| crystal | symmetry | system | method | remark | surface energy [J/m2] |
|---|---|---|---|---|---|
| Zr5NbC5 | C2/m | (100) surface, 14.7 Å film | SevenNet-0 (machine-learned potential) | - | 3.0 |
| MgHf4Zn5 | P4/mmm | (110)-oriented surface, 4.6 Å slab | r²SCAN | - | 1.7 |
| Ta2WMo | P4mm | (110)-oriented surface, 4.5 Å slab | r²SCAN | - | 3.0 |
| CaV3O8 | C2/m | (110)-oriented surface, 9.3 Å slab | vdW-DF2 | doubtful: it includes the strain energy of another functional's geometry | 1.0 |
| MnFe2Ni3 | Amm2 | (110)-oriented surface, 7.4 Å slab | GGA-PBEsol | - | 2.7 |
| K2CdSnS4 | C2 | (100)-oriented surface, 17.7 Å slab | mBEEF | doubtful: it includes the strain energy of another functional's geometry | 0.3 |
| yttrium nickel borocarbide (YNi2B2C) | I4/mmm | (100)-oriented surface, 3.5 Å slab | LDA | doubtful: it includes the strain energy of another functional's geometry | 2.5 |
| La2NiCuGe2 | P-6m2 | (11-20)-oriented surface, 8.3 Å slab | LDA | doubtful: it includes the strain energy of another functional's geometry | 1.5 |
| Mn2AgAl3 | P4/mmm | (101)-oriented surface, 10.7 Å slab | PET-OMat-S (machine-learned potential) | - | 1.5 |
| MgZn2S2Te | Imm2 | (100)-oriented surface, 8.0 Å slab | LDA | doubtful: it includes the strain energy of another functional's geometry | 0.5 |
| CsCO3 | R-3c | (11-20)-oriented surface, 8.9 Å slab | r2SCAN+D3(BJ) | - | 0.2 |
| Sc2Pd2Ge | C2/c | (100) surface, 8.5 Å film | r²SCAN | - | 1.6 |